compound; system; method; remark; transition-state energy (relative to the separated reactants) [eV]; activation barrier (from the adsorbed state) [eV]
hydroxylated monoclinic HfO2(-111), with 2.3 terminal OH and 2.3 bridging OH per nm²; "reaction O-[C3H9Si]* + MoO2Cl2 → O-MoO2Cl* + [C3H9Si]Cl at a full inhibitor layer of (dimethylamino)trimethylsilane (bound by SiMe3(NMe2) + H* → SiC3H9* + C2H7N; 3.1 per nm²), 1.31 nm² cell"; rev-vdW-DF2//r2SCAN+rVV10; "not checked against measurements; an unconfirmed saddle"; 0.68; 0.96